First-principles data

Task: estimate the r2SCAN meta-GGA result for an O atom (bonded to 3 Zn; 3.77 Å from the defect) at interstitial H (charge -1; as H on metal; nearest metals Zn at 1.6 Å, Ga at 1.8 Å, Ga at 2.9 Å, Zn at 3.1 Å and Zn at 3.2 Å) in gallium zinc oxide (amorphous, 2 Ga per 1 Zn) (remark: not checked against measurements; a learned potential made the glass; usually not the lowest form at this charge; without the cell's charged background, about 0.2 eV higher per unit of positive charge; with the core hole its sign may differ).
Answer: O 1s BE shift (initial state only) vs. mean O BE of the defect-free film -1.12 eV and O 1s binding energy shift in the initial-state approximation, relative to the same atom without the defect -0.03 eV

Task: estimate the r2SCAN meta-GGA result for an O atom (bonded to 3 Ga; 2.32 Å from the defect) at an O vacancy with one H 2.4 Å away (charge -1; as H on metal; the missing O was bonded to 4 Ga; the metals nearest to the vacant site are Ga at 1.2 Å, Ga at 1.5 Å, Ga at 3.2 Å, Ga at 3.4 Å and Ga at 3.4 Å) in amorphous Ga2O3 (remark: not checked against measurements; a learned potential made the glass; metals trap two of the electrons; without the cell's charged background, about 0.2 eV higher per unit of positive charge; with the core hole its sign may differ).
Answer: O 1s BE shift (initial state only) vs. mean O BE of the defect-free film 0.14 eV and O 1s binding energy shift in the initial-state approximation, relative to the same atom without the defect -0.17 eV

Task: estimate the r2SCAN meta-GGA result for an O atom (bonded to 4 In; 2.72 Å from the defect) at an O vacancy (charge 0; the missing O was bonded to 4 In; nearest metals In at 1.8 Å, In at 1.9 Å, In at 2.2 Å, In at 2.9 Å and In at 3.5 Å) in non-crystalline In$_{2}$O$_{3}$ (remark: not checked against measurements; a learned potential made the glass; it may ionize in a larger cell; with the core hole its sign may differ).
Answer: O 1s BE shift (initial state only) vs. mean O BE of the defect-free film 0.36 eV and O 1s binding energy shift in the initial-state approximation, relative to the same atom without the defect 0.21 eV

Task: estimate the r2SCAN meta-GGA result for an O atom (bonded to 1 In, 1 Ga and 1 Zn; 3.97 Å from the defect) at interstitial H (charge -1; as H on metal; nearest metals In at 1.9 Å, In at 2.0 Å, In at 2.7 Å, In at 2.9 Å and In at 3.5 Å) in In-Ga-Zn oxide (amorphous, 4:1:1 metal atomic ratio) (remark: not checked against measurements; a learned potential made the glass; usually not the lowest form at this charge; without the cell's charged background, about 0.2 eV higher per unit of positive charge; with the core hole its sign may differ).
Answer: O 1s BE shift (initial state only) vs. mean O BE of the defect-free film 0.23 eV and O 1s binding energy shift in the initial-state approximation, relative to the same atom without the defect -0.11 eV

Q: What does r2SCAN meta-GGA give for an O atom (bonded to 2 In and 1 Ga; 3.76 Å from the defect) at interstitial H (charge +1; as a hydroxyl; nearest metals Ga at 2.4 Å, In at 2.6 Å, Ga at 3.1 Å, Ga at 3.2 Å and In at 3.2 Å) in amorphous In-Ga oxide (In:Ga = 1:2) (remark: not checked against measurements; a learned potential made the glass; includes a lasting rearrangement of the glass; without the cell's charged background, about 0.2 eV higher per unit of positive charge; with the core hole its sign may differ)?
A: The O 1s BE shift (initial state only) vs. mean O BE of the defect-free film is -0.05 eV and the O 1s binding energy shift in the initial-state approximation, relative to the same atom without the defect is 0.00 eV.

Task: estimate the r2SCAN meta-GGA result for an O atom (bonded to 3 In and 1 Ga; 2.76 Å from the defect) at an O vacancy with one H 3.5 Å away (charge -1; as H on metal; the missing O was bonded to 3 In and 1 Zn; the metals nearest to the vacant site are In at 1.9 Å, In at 2.2 Å, In at 2.2 Å, In at 2.4 Å and Zn at 2.9 Å) in In-Ga-Zn oxide (amorphous, 4:2:3 metal atomic ratio) (remark: not checked against measurements; a learned potential made the glass; it may ionize in a larger cell; metals trap two of the electrons, and in HSE06 such forms are almost never as stable as charge +1; without the cell's charged background, about 0.2 eV higher per unit of positive charge; with the core hole its sign may differ).
Answer: O 1s BE shift (initial state only) vs. mean O BE of the defect-free film 0.35 eV and O 1s binding energy shift in the initial-state approximation, relative to the same atom without the defect 0.23 eV

Task: estimate the r2SCAN meta-GGA result for an O atom (bonded to 1 Ga and 2 Zn; 3.17 Å from the defect) at an O vacancy with one H 2.1 Å away (charge -1; as H on metal; the missing O was bonded to 3 Ga; the metals nearest to the vacant site are Ga at 1.5 Å, Ga at 1.6 Å, Ga at 2.1 Å, Ga at 3.2 Å and Zn at 3.3 Å) in amorphous Ga-Zn oxide (Ga:Zn = 5:1) (remark: not checked against measurements; a learned potential made the glass; metals trap two of the electrons; without the cell's charged background, about 0.2 eV higher per unit of positive charge; with the core hole its sign may differ).
Answer: O 1s BE shift (initial state only) vs. mean O BE of the defect-free film -0.47 eV and O 1s binding energy shift in the initial-state approximation, relative to the same atom without the defect -0.05 eV

Task: estimate the r2SCAN meta-GGA result for an O atom (bonded to 1 In, 1 Ga and 1 Zn; to 2 Ga and 1 Zn without the defect; 2.89 Å from the defect) at an O vacancy with one H 2.3 Å away (charge -1; as H on metal; the missing O was bonded to 2 In and 2 Ga; the metals nearest to the vacant site are In at 1.8 Å, Ga at 2.2 Å, In at 2.4 Å, Ga at 2.4 Å and In at 2.8 Å) in amorphous In-Ga-Zn oxide (In:Ga:Zn = 3:2:1) (remark: not checked against measurements; a learned potential made the glass; metals trap two of the electrons, and in HSE06 such forms are almost never as stable as charge +1; without the cell's charged background, about 0.2 eV higher per unit of positive charge; with the core hole its sign may differ).
Answer: O 1s BE shift (initial state only) vs. mean O BE of the defect-free film -0.14 eV and O 1s binding energy shift in the initial-state approximation, relative to the same atom without the defect 0.23 eV

Task: estimate the r2SCAN meta-GGA result for an O atom (bonded to 3 In; 3.12 Å from the defect) at an O vacancy (charge +2; the missing O was bonded to 3 In; nearest metals In at 2.3 Å, In at 2.4 Å, In at 2.4 Å, In at 3.2 Å and In at 3.5 Å) in indium zinc oxide (amorphous, 5 In per 1 Zn) (remark: not checked against measurements; a learned potential made the glass; without the cell's charged background, about 0.2 eV higher per unit of positive charge; with the core hole its sign may differ).
Answer: O 1s BE shift (initial state only) vs. mean O BE of the defect-free film 0.10 eV and O 1s binding energy shift in the initial-state approximation, relative to the same atom without the defect 0.40 eV

Q: What does r2SCAN meta-GGA give for an O atom (bonded to 2 Ga and 1 Zn; 3.80 Å from the defect) at interstitial H (charge -1; as a hydroxyl; nearest metals Zn at 2.4 Å, Zn at 2.4 Å, Zn at 2.5 Å, Zn at 2.6 Å and Ga at 2.7 Å) in amorphous Ga-Zn oxide (Ga:Zn = 1:1) (remark: not checked against measurements; a learned potential made the glass; metals trap two of the electrons; includes a lasting rearrangement of the glass; without the cell's charged background, about 0.2 eV higher per unit of positive charge; with the core hole its sign may differ)?
A: The O 1s BE shift (initial state only) vs. mean O BE of the defect-free film is 0.22 eV and the O 1s binding energy shift in the initial-state approximation, relative to the same atom without the defect is 0.13 eV.

Q: What does r2SCAN meta-GGA give for an O atom (bonded to 2 In and 2 Zn; 2.77 Å from the defect) at interstitial H (charge -1; as a hydroxyl; nearest metals Zn at 2.3 Å, Zn at 2.5 Å, Zn at 2.7 Å, In at 2.7 Å and In at 2.7 Å) in indium zinc oxide (amorphous, 1 In per 3 Zn) (remark: not checked against measurements; a learned potential made the glass; it may ionize in a larger cell; metals trap two of the electrons, and in HSE06 such forms are almost never as stable as charge +1; without the cell's charged background, about 0.2 eV higher per unit of positive charge; with the core hole its sign may differ)?
A: The O 1s BE shift (initial state only) vs. mean O BE of the defect-free film is 0.15 eV and the O 1s binding energy shift in the initial-state approximation, relative to the same atom without the defect is -0.27 eV.

Task: estimate the r2SCAN meta-GGA result for an O atom (bonded to 1 In, 2 Ga and 1 Zn; to 1 In and 2 Ga without the defect; 2.68 Å from the defect) at an O vacancy (charge +2; the missing O was bonded to 2 Ga and 2 Zn; nearest metals Ga at 1.7 Å, Zn at 2.1 Å, Ga at 2.5 Å, Zn at 2.7 Å and Ga at 3.1 Å) in a-InGaZnO$_{4}$ at a low density of 4.75 g/cm³ (remark: not checked against measurements; a learned potential made the glass; includes a lasting rearrangement of the glass; without the cell's charged background, about 0.2 eV higher per unit of positive charge; with the core hole its sign may differ).
Answer: O 1s BE shift (initial state only) vs. mean O BE of the defect-free film 0.74 eV and O 1s binding energy shift in the initial-state approximation, relative to the same atom without the defect 0.13 eV